Formula  Symmetry  Method  Volume per atom [Å³/atom]
LiSr4Al3N6  Im-3m  r2SCAN  18
Fe$_3$TiO$_6$  P1, No. 1  r²SCAN+U  10
Na2PuF6  P-3  HSE06  13
RbPd$_3$AsTe$_3$  R3m, No. 160  r²SCAN+rVV10  30
Ce$_3$U$_2$O$_{10}$  C2/m, No. 12  r²SCAN+U  14
Ca3SiH2  Cmcm  r2SCAN  20
NaFe$_2$F$_7$  C2/c, No. 15  r²SCAN+U  14
Fe8Sb  R-3  r2SCAN  13
Ag$_2$Hg$_3$S$_4$  P$\bar{1}$, No. 2  r²SCAN+rVV10  23
Hf$_3$GeO$_8$  P$\bar{4}$3m, No. 215  HSE06  11
Sc$_5$Ta$_4$N$_6$  P$\bar{3}$m1, No. 164  r2SCAN  13
K5Co2F12  P1  r²SCAN+U  16